DFT results

G0W0 with the Bethe-Salpeter equation (from r²SCAN) run on rhombohedral Y3InO6 (space group R-3) finished: lowest direct excitonic transition energy from G₀W₀ and the Bethe–Salpeter equation = 5.47 eV, calculated exciton binding energy included in the optical gap = 0.41 eV